Calculated properties

## InGa5P2As4 [Pm]
r2SCAN meta-GGA results
longitudinal wave velocity of the polycrystalline aggregate: 5.197 km s⁻¹
transverse acoustic velocity v_T in polycrystalline form: 3.035 km s⁻¹
Debye temperature from elastic constants: 353.6 K

## Ba4Ca2FeRuSe12 [C2/m, monoclinic]
HSE06 hybrid DFT results
total magnetic moment per atom: 0.20 Bohr magnetons per atom

## HfInMnS3 [Cmcm, orthorhombic], neutral V_Mn, 36 atoms per supercell
r²SCAN+rVV10 results
remark: not the ground state
electronic density of states near the Fermi level (within about 0.4 eV): 0.208 states/eV per atom
spin polarization near the Fermi level: -88.17 %
total spin moment per cell: 21 μ_B
largest atomic spin magnetic moment: 3.970 μ_B

## Ac2MnO2Se2 [P-1, triclinic], neutral O_i, vs. pure elements, 28 atoms/cell
HSE06 hybrid DFT results
defect formation enthalpy ΔH_f: -0.85 eV

## CrLi2NaO4(100) slab [I-42m, tetragonal], 10.0 Å thick film
r2SCAN meta-GGA results
EA: 4.47 eV

## MoS3TeTi [P3m1, trigonal], In_Mo (next to 6 S), substitution level 1/6
PET-MAD-S 1.6 (machine-learned potential) results
remark: doubtful: it includes the strain energy of another functional's geometry
substitution energy E_sub: 3.15 eV

## Ag5Ba6Pd [C2/m, monoclinic], neutral V_Ag (next to 4 Ag, 8 Ba and 2 Pd), 36 atoms per supercell
HSE06 hybrid DFT results
electronic density of states near the Fermi level (within about 0.4 eV): 0.700 states/eV per atom

## strontium iodide [R-3m, rhombohedral], 2D form, layer count 2
MACE-MPA-0+D3(BJ) (machine-learned potential) results
energy of cleavage: 0.17 J m⁻²

## CdMg3P3Rb [Pmm2, orthorhombic]
r2SCAN meta-GGA results
remark: doubtful
hole effective mass (harmonic mean over directions): 0.908 m_0

## Al4Np [C2/c, monoclinic]
DFT-LDA results
remark: not the ground state
electronic density of states near the Fermi level (within about 0.4 eV): 1.520 states/eV per atom
spin polarization near the Fermi level: 67.23 %
largest atomic spin magnetic moment: 3.410 μ_B

## MgZr3 [Pmmn], neutral Mg-on-Zr antisite (site 2 of 2), 32-atom cell
r²SCAN-L results
electronic density of states near the Fermi level (within about 0.4 eV): 1.103 states/eV per atom

## AuNi2PtSc4(11-20) slab [R-3m, rhombohedral], 4.6 Å thick film
r2SCAN meta-GGA results
⟨d_NN⟩: 2.550 angstrom
film thickness t from the outermost nuclear positions: 2.438 angstrom
minimum atomic pair distance r_min: 2.486 angstrom

## Cl6MgV2 [C2/m, monoclinic], 2D form, 1-layer-thick film
r2SCAN meta-GGA results
remark: not the ground state; doubtful: it includes the strain energy of another functional's geometry
formation energy: -1.85 eV per atom

## Zn2SeTe [P3m1], Sb substituting for Zn (next to 1 Se and 3 Te), 1 in 18
r2SCAN meta-GGA results
remark: doubtful
substitution energy E_sub: 3.34 eV

## CoNi3Pt4Si4 [Pm, monoclinic], neutral H_i, vs. pure elements, 24 atoms/cell
r²SCAN+SOC results
remark: doubtful: it includes the strain energy of another functional's geometry
defect formation enthalpy ΔH_f: 0.99 eV

## BaCo2S3 [Cmcm, orthorhombic], N_S (4-fold site), substitution level 1/12
BEEF-vdW results
electronic density of states near the Fermi level (within about 0.4 eV): 0.806 states/eV per atom
spin polarization near the Fermi level: -6.67 %
total spin moment per cell: 12.16 μ_B
largest atomic spin magnetic moment: 1.471 μ_B